Computed values

| Crystal | Symmetry | System | Method | Remark | Result |
|---|---|---|---|---|---|
| epsilon1-copper germanide | - | under uniaxial strain of +2% in the [100] direction | PET-MAD-S 1.6 (machine-learned potential) | - | strain-induced change in total energy 1.858 meV atom⁻¹; uniaxial stress (tension positive) 2.383 GPa |
| trigonal Ag2Co2In3Sb3 | P3m1 | under uniaxial strain of -3.6% in the [1-100] direction, other dimensions fixed | PET-OMat-S (machine-learned potential) | - | strain-induced change in total energy 9.083 meV atom⁻¹; uniaxial stress (tension positive) -3.726 GPa |
| alpha-calcium fluoride | - | biaxially strained by +3% in the (110) plane, cell otherwise fixed | HSE06 | doubtful | strain-induced change in total energy 13.56 meV atom⁻¹ |
| orthorhombic O6TeW | Cmmm | biaxially strained by -1.6% in the (100) plane | PET-MAD-S 1.6 (machine-learned potential) | - | strain-induced change in total energy 12.10 meV atom⁻¹; ⟨σ_∥⟩ (tension positive) -8.393 GPa |
| In5GaAs2Sb4 | Pm | +1% uniaxial strain along [010] | PET-OMAD-S (machine-learned potential) | doubtful: this method may have relaxed the cell to another structure than the given one | strain-induced change in total energy 1.442 meV atom⁻¹; uniaxial stress (tension positive) 0.345 GPa |
| tetragonal As7In8Sb | P-4m2 | biaxially strained by +3.6% in the (001) plane | r2SCAN+D3(BJ)-ATM | doubtful | strain-induced change in total energy 15.56 meV atom⁻¹ |
| rhombohedral BiO6Pb2Sc | R-3 | under uniaxial strain of +0.75% in the [0001] direction | PBEsol | - | strain-induced change in total energy 0.301 meV atom⁻¹; uniaxial stress (tension positive) 0.862 GPa |
| orthorhombic Mo13Nb3 | Amm2 | biaxially strained by -2.4% in the (001) plane | CHGNet 0.3.0 (machine-learned potential) | - | strain-induced change in total energy 10.81 meV atom⁻¹; ⟨σ_∥⟩ (tension positive) -4.897 GPa |
| tetragonal Ba5Hf4O13 | I4/mmm | under uniaxial strain of -1% in the [001] direction | PBEsol | - | strain-induced change in total energy 1.289 meV atom⁻¹; uniaxial stress (tension positive) -2.586 GPa |
| Cd3Hg2Zn3S8 | P3m1 | -0.5% uniaxial strain along [0001] | Stillinger-Weber (force field) | - | strain-induced change in total energy 0.183 meV atom⁻¹; uniaxial stress (tension positive) -0.518 GPa |
| monoclinic yttrium pentaphosphide | P2_1/m | under uniaxial strain of +2% in the [100] direction | PBEsol | - | strain-induced change in total energy 2.009 meV atom⁻¹; uniaxial stress (tension positive) 1.708 GPa |
| BaCa3Ge4O12 | Pm | -1.2% biaxial strain in the (100) plane | rigid-ion Morse (force field) | doubtful | strain-induced change in total energy 4.371 meV atom⁻¹; ⟨σ_∥⟩ (tension positive) -5.452 GPa |
| CaGa4O7 | C2/c | +0.5% uniaxial strain along [010] | PBEsol | - | strain-induced change in total energy 0.102 meV atom⁻¹; uniaxial stress (tension positive) 0.587 GPa |
| monoclinic Ag5Sc | C2/m | biaxially strained by +2% in the (010) plane | HSEsol | doubtful | strain-induced change in total energy 2.177 meV atom⁻¹ |
| chalcopyrite copper gallium sulfide | - | biaxially strained by -3.6% in the (110) plane, cell otherwise fixed | LDA | - | strain-induced change in total energy 34.13 meV atom⁻¹; ⟨σ_∥⟩ (tension positive) -9.063 GPa |
| monoclinic AuCoNa2O4 | Pm | biaxially strained by -2% in the (100) plane | CHGNet 0.3.0 (machine-learned potential) | - | strain-induced change in total energy 2.407 meV atom⁻¹; ⟨σ_∥⟩ (tension positive) -1.327 GPa |
| rhombohedral zinc cyanamide | R-3m | under uniaxial strain of +1% in the [1-100] direction | r2SCAN+rVV10 | - | strain-induced change in total energy 0.347 meV atom⁻¹; uniaxial stress (tension positive) 1.225 GPa |
| SrCu2O3 | Pmmn | -3% uniaxial strain along [001] | PET-OMat-S (machine-learned potential) | - | strain-induced change in total energy 3.794 meV atom⁻¹; uniaxial stress (tension positive) -2.982 GPa |
| SnS2 | - | sheet, +1.2% biaxial strain in its plane | PET-OMAD-S (machine-learned potential) | - | strain-induced change in total energy 2.899 meV atom⁻¹; avg. in-plane σ_2D (tension > 0) 0.990 N/m |
| monoclinic Al2N4SnZn | Pm | biaxially strained by -1% in the (001) plane | LDA | - | strain-induced change in total energy 2.578 meV atom⁻¹; ⟨σ_∥⟩ (tension positive) -3.572 GPa |
| LiNbO3-type zinc metagermanate | - | biaxially strained by -2.4% in the (11-20) plane, cell otherwise fixed | LDA | - | strain-induced change in total energy 17.29 meV atom⁻¹; ⟨σ_∥⟩ (tension positive) -12.92 GPa |
| antiperovskite Ba3SnO | Pm-3m | +3% uniaxial strain along [001] | WC | - | strain-induced change in total energy 5.783 meV atom⁻¹; uniaxial stress (tension positive) 1.892 GPa |
| triclinic AsMg2P7 | P1 | under uniaxial strain of -1% in the [001] direction | r2SCAN | - | strain-induced change in total energy 0.771 meV atom⁻¹; uniaxial stress (tension positive) -1.203 GPa |
| tetragonal Fe2Ni3Pt | P4/mmm | biaxially strained by -2.4% in the (001) plane | PET-OMat-S (machine-learned potential) | - | strain-induced change in total energy 10.88 meV atom⁻¹; ⟨σ_∥⟩ (tension positive) -6.469 GPa |
| triclinic C8CrTa4WZr2 | P-1 | biaxially strained by +1.5% in the (001) plane | MACE-MPA-0 (machine-learned potential) | - | strain-induced change in total energy 9.724 meV atom⁻¹; ⟨σ_∥⟩ (tension positive) 9.057 GPa |
| orthorhombic Ba4BiNiO8 | Cmmm | under uniaxial strain of +4.5% in the [001] direction | MACE-MPA-0 (machine-learned potential) | - | strain-induced change in total energy 9.739 meV atom⁻¹; uniaxial stress (tension positive) 3.906 GPa |
| monoclinic Br4Cl2LuY | C2 | biaxially strained by -0.75% in the (001) plane | r2SCAN+D3(BJ) | - | strain-induced change in total energy 0.637 meV atom⁻¹; ⟨σ_∥⟩ (tension positive) -0.324 GPa |
| tetragonal FNbO3Tl2 | I4mm | under uniaxial strain of -1% in the [100] direction | r2SCAN | - | strain-induced change in total energy 0.865 meV atom⁻¹; uniaxial stress (tension positive) -1.498 GPa |
| trigonal N3TiVZr | P3m1 | biaxially strained by +1.6% in the (0001) plane | PET-OMat-S (machine-learned potential) | - | strain-induced change in total energy 5.061 meV atom⁻¹; ⟨σ_∥⟩ (tension positive) 5.146 GPa |
| orthorhombic Al2CdCu4Te8Zn | Amm2 | biaxially strained by +1% in the (001) plane, cell otherwise fixed | SevenNet-0 (machine-learned potential) | - | strain-induced change in total energy 1.840 meV atom⁻¹; ⟨σ_∥⟩ (tension positive) 1.007 GPa |
| Ba2YZrO6 | C2/m | +1.5% biaxial strain in the (010) plane | MACE-MPA-0 (machine-learned potential) | - | strain-induced change in total energy 4.150 meV atom⁻¹; ⟨σ_∥⟩ (tension positive) 2.650 GPa |
| Li8Cu | I4/mmm | +1% biaxial strain in the (100) plane | PET-OMat-S (machine-learned potential) | - | strain-induced change in total energy 0.348 meV atom⁻¹; ⟨σ_∥⟩ (tension positive) 0.327 GPa |